Formula; Space group; Theory; Result
intermetallic ZrIr₄Sn₆; I4̄2m; LDA; average DOS within approximately ±0.4 eV of the Fermi level 0.449 states/eV per atom
intermetallic TaTiV₃W; R3m; HSE12s; "average DOS within approximately ±0.4 eV of the Fermi level 1.131 states/eV per atom; enthalpy of mixing ΔH_mix from the R3̄m end members Ta₂V₃W and Ti₂V₃W 3.094 meV/atom"